Simulation summary

Compound & Space group & Case & Theory & Remark & Result & observed \\
\hline
Cs$_2$MgI$_2$Cl$_2$ & I4/mmm & - & HSE06 & - & formation energy -1.82 eV/atom & - \\
HfTiTe$_4$ & Imm2 & - & HSE12 & doubtful: the cell's symmetry or starting geometry may have kept it from a lower structure & calculated band gap 0.00 eV & - \\
KB$_3$S$_5$ & P1 & - & mBEEF & - & formation energy -0.77 eV/atom & - \\
NiAgCu$_2$ & I-4m2 & - & vdW-DF & - & formation energy 0.15 eV/atom & - \\
YInSTe & R3m & - & r²SCAN & - & hole mass (harmonic mean over directions) 0.324 m_e & - \\
LaBiAl2O6 & I4mm & - & r2SCAN+D3(BJ)-ATM & - & highest zone-centre vibration of the computed cell 788.1 cm⁻¹ & - \\
CaFeF$_6$ & R-3 & - & r²SCAN & - & net magnetic moment 0.50 μB/atom & - \\
MgNbI$_4$ & R-3m & - & rVV10 & - & elastic constant C33 34.18 GPa; elastic constant C44 7.76 GPa; Poisson's ratio (Hill average) 0.276 & - \\
cotunnite-type zirconium dioxide & - & - & DD-RSH-CAM+SOC & - & calculated band gap 5.21 eV & ZrO2 (phase not stated): band gap 5.6 eV \\
NaMg$_4$Sb$_3$ & P4/mmm & at 2 GPa & QSGW & - & calculated smallest direct gap 1.294 eV & - \\
ZrCoCuZn & F-43m & - & MACE-MPA-0 (machine-learned potential) & - & shear modulus (Hill average) 23.64 GPa; Young's modulus (Hill average) 66.99 GPa; elastic constant C11 147.1 GPa; elastic constant C12 127.8 GPa; elastic constant C44 42.35 GPa; Poisson's ratio (Hill average) 0.417 & - \\
CaPtZnAl$_2$ & I4mm & - & SevenNet-l3i5 (machine-learned potential) & - & shear modulus (Hill average) 20.32 GPa; Young's modulus (Hill average) 56.05 GPa; elastic constant C11 94.16 GPa; elastic constant C12 54.87 GPa; elastic constant C13 75.94 GPa; elastic constant C33 120.6 GPa & - \\